{"compound": "Cd3ZnSe4", "space_group": "P-43m", "system": "Se-on-Zn antisite defect (Se(Zn))", "method": "the study of a defect in DD-RSH-CAM (with r2SCAN+rVV10's lattice and size correction)", "defect's donor level by DD-RSH-CAM, below the conduction-band bottom [eV]": 1.45, "defect's acceptor level by DD-RSH-CAM, above the valence-band top [eV]": 2.07, "defect's deepest level by DD-RSH-CAM, from the nearer band edge [eV]": 0.77}
{"compound": "wurtzite CdS", "space_group": "P63mc", "system": "Fe on Cd's site", "method": "the study of a defect in DD-RSH-CAM (with r2SCAN+rVV10's lattice and size correction)", "defect's donor level by DD-RSH-CAM, below the conduction-band bottom [eV]": 1.88, "defect's deepest level by DD-RSH-CAM, from the nearer band edge [eV]": 0.94}
{"compound": "MgHg3Te4", "space_group": "P-43m", "system": "native Mg interstitial (Mg(i))", "method": "a hydrogen-like model (on r2SCAN+rVV10's band mass)", "remark": "a hydrogen-like estimate", "defect's donor level by DD-RSH-CAM, below the conduction-band bottom [eV]": 0.00, "defect's deepest level by DD-RSH-CAM, from the nearer band edge [eV]": 0.01}
{"compound": "antifluorite Mg2C", "system": "interstitial Ag atom (Ag(i))", "method": "a hydrogen-like model (on r2SCAN's band mass)", "remark": "a hydrogen-like estimate", "defect's donor level by DD-RSH-CAM, below the conduction-band bottom [eV]": 0.02, "defect's deepest level by DD-RSH-CAM, from the nearer band edge [eV]": 0.02}